Simulation summary

When the Al_Si defect in diamond cubic Si (space group Fd-3m) (1 in 32) is calculated with PBE, the substitution energy is 0.8 eV.